Computed values

iPrOH adsorbed on bare monoclinic HfO2(001), coverage 0.95 per nm², reacted: split into C3H7O (on Hf) and H (on O), 1 O-H bond opened | ωB97M-V//r²SCAN+rVV10 (remark: the surface is metastable, as it has a lower form; other products may be lower) | adsorption energy of the reacted state relative to the gas-phase molecule (negative if exothermic): -3.02 eV
hydrogen transfer from cyclo[CH2CH2CH2CHCH]* to the Al-terminated D0_23-ZrAl3(110) surface, giving cyclo[CH2CH2CHCHCH]* + H* | r²SCAN+rVV10//rev-vdW-DF2 (remark: not checked against measurements) | reaction energy at infinite separation of the adsorbed species: 0.11 eV
nitrided SiO2 film on a 4H-SiC(11-20) substrate, C atom (bonded to 1 C at 1.65 Å and 3 Si at 1.91 to 1.95 Å; bonded to the added C; 5.5 Å into the 4H-SiC from the interface) at C on Si's site (charge 0; 6.8 Å into the 4H-SiC from the interface) in a stack | r²SCAN ΔSCF on HSE06 geometries (remark: atoms' shifts narrowly missed their lab check; one small model of the interface) | C 1s binding energy minus its average over interior sites of the 4H-SiC without the defect: 0.64 eV
gaseous NbF5, name: niobium pentafluoride | binary-encounter-Bethe (BEB) theory on G0W0 levels//ωB97X-D3(BJ) (remark: not checked against measurements) | ionization rate constant Kiz for Maxwellian electrons at Te = 2 eV: 1.8e-17 m³/s | ionization rate constant Kiz for Maxwellian electrons at Te = 3 eV: 3.6e-16 m³/s | ionization rate constant Kiz for Maxwellian electrons at Te = 5 eV: 4.5e-15 m³/s | ionization rate constant Kiz for Maxwellian electrons at Te = 10 eV: 3.8e-14 m³/s
fluorinated α-Al2O3(0001) with 10.2 F/nm², ligand transfer F* + SiCl4 → Cl* + SiFCl3, which hands Cl to a top Al atom (originally bonded to 2 O and 2 F; already with 1 Cl in place of as many F), 1.37 nm² surface cell | RPBE//r²SCAN+rVV10 (remark: not checked against measurements; other bonds change too; the product has a lower form; the starting surface has a lower form) | ΔEr from isolated reactants to desorbed products: 2.40 eV | E_des of the gaseous product: 0.91 eV
overlayer of Al2O3 on (001)-oriented In0.5Ga0.5As terminated by cations, O atom (bonded to 3 Al at 1.77 to 1.80 Å; 2.3 Å from the defect's centre; 2.7 Å into the amorphous Al2O3 from the interface) at an O vacancy (charge 0; 1.7 Å into the amorphous Al2O3 from the interface) in a stack | r²SCAN ΔSCF on HSE06 geometries (remark: atoms' shifts narrowly missed their lab check; one small model of the interface; the alloy is an ordered stand-in; includes a wider rearrangement of the stack; its carriers may lie in a trap of the stack's own) | XPS binding-energy shift of O 1s from the same atom's defect-free value: 1.52 eV
monoclinic zirconium(IV) oxide [P2_1/c, No. 14], Ni_Zr defect, charge -2, spin 1, about C1 symmetry, nucleus: O with 3 Zr at 2.11 to 2.21 Å and 1 Ni at 2.21 Å, 2.21 Å from the atom with the most spin | hybrid DFT (HSE06) | oxygen-17 hyperfine interaction tensor eigenvalue closest to zero: -12.2 MHz | ¹⁷O HFC principal value Aii (second largest in magnitude): -12.2 MHz | ¹⁷O HFC principal value Aii (greatest in magnitude): -21.0 MHz | core contribution to the ¹⁷O Fermi contact term: 1.61 MHz
zircon (ZrSiO4), Vac_Zr defect, total magnetic moment 2 μB for q = +2 and 1 μB for q = +1 | hybrid DFT (HSE06) (remark: such energies were too low in their lab check) | photon energy of vertical emission on electron capture at charge +2, if radiative: 4.45 eV | vertical photoionization energy for hole emission from charge state +2: 2.01 eV
Ti diffusion along the coincidence interface of Cu(111) with two sheets of graphene, cell matching 12:13, misorientation 16.1°, strain on graphene -1.5%/-1.5% | rev-vdW-DF2 (remark: the same calculation in r2SCAN missed its lab check; an idealized interface) | segregation energy from the energetically most favorable site in bulk copper (negative if exothermic): 0.07 eV
non-crystalline In2O3, O atom (neighbours In at 2.10 Å (which has 4 O), In at 2.17 Å (5 O), In at 2.24 Å (6 O), In at 2.41 Å (5 O); 2.57 Å from the defect) at an O vacancy (charge +2; the missing O was bonded to 3 In; nearest metals In at 2.2 Å, In at 2.4 Å, In at 2.6 Å, In at 3.0 Å and In at 3.4 Å) | DFT (r2SCAN) (remark: such values missed their lab check; a learned potential made the glass) | C_Q(¹⁷O): 2.63 MHz | asymmetry parameter η of the electric field gradient tensor: 0.75
an extra W atom in amorphous GeSe, charge +1, Fermi level at mid-gap, mean over cells' lowest sites | DD-PBE0 on r²SCAN geometries (remark: not checked against measurements; a learned potential made the glass) | solution energy with a gas-phase W atom as reference: -6.90 eV
SiCl4* → SiCl3* + Cl* on the Si-terminated TaSi2(10-12) surface with 6.5 CH3O/nm² preadsorbed, surface cell area 1.53 nm² | RPBE//rev-vdW-DF2 (remark: the barrier may be too high, as the path starts above the reactants' lowest state; the surface itself rearranges; the layer rearranges into a higher form than its reference, and a lower one may exist; the barrier may be too low, as DFT didn't follow the whole path) | saddle-point energy with respect to the gaseous reactant: 2.21 eV
reaction Ti(CH3)(Cp)* → Ti(Cp)* + CH3* on Si/Ti-terminated Ti5Si3(0001) | optB88-vdW//rev-vdW-DF2 (remark: the same calculation in rev-vdW-DF2 missed its lab check; the program warned about an electronic state) | intrinsic activation energy of the surface step, from the adsorbed reactant: 0.60 eV
V_O + 2F defect close to the Si4O5N2/Si(001) interface, distance from interface 1 into the amorphous Si4O5N2: 1.5 Å | hybrid DFT (HSE06) (remark: one site in one model; not checked against measurements) | binding energy (positive if bound) relative to 2 separate atoms of interstitial F 4.7 Å into the amorphous Si4O5N2 (Fermi level at the VBM of Si): 4.04 eV | binding energy (positive if bound) relative to 2 separate atoms of interstitial F 4.7 Å into the amorphous Si4O5N2 (Fermi level at mid-gap of Si): 2.91 eV | binding energy (positive if bound) relative to 2 separate atoms of interstitial F 4.7 Å into the amorphous Si4O5N2 (Fermi level at the CBM of Si): 1.79 eV
β-Ga2O3 [C2/m], Mo on Ga's site, tetrahedral Ga site, charge +1, 2 unpaired electrons, no free-carrier scattering, averaged over directions | HSE06 (partly with r²SCAN force constants) + T-matrix and Boltzmann transport (remark: the same calculation in r2SCAN missed its lab check on dopants that give free carriers; the defect's scattering is probably a little low; leaves out scattering by the defect's spin or reorientation) | lattice thermal conductivity at 300 K for a defect concentration of 1 × 10¹⁷ cm⁻³: 16.2 W/(m K) | lattice thermal conductivity κL (300 K, 1e18 defects/cm³): 16.1 W/(m K) | κL at 300 K with 1 × 10¹⁹ defects/cm³: 15.1 W/(m K) | lattice thermal conductivity κL (300 K, 1e20 defects/cm³): 11.8 W/(m K) | phonon heat conductivity for 1 × 10²¹ defects per cubic centimeter at 300 K: 6.15 W/(m K)
an S vacancy near the interface of amorphous HfO2 on monolayer MoS2, 1.5 Å into the monolayer MoS2 from interface 1, at a site bonded to 3 Mo | HSE06+D3(BJ) (remark: one site in one model; this method missed its lab check) | CTL (+1/0) referenced to the VBM of single-layer MoS2: 0.19 eV | thermodynamic (+1/0) charge-state transition level below the CB minimum of single-layer MoS2: 1.93 eV | Fermi level above the amorphous HfO2 VBM at which charge states +1 and 0 have equal formation energy: 1.01 eV | CTL (+1/0) depth below the a-HfO2 CBM: 4.54 eV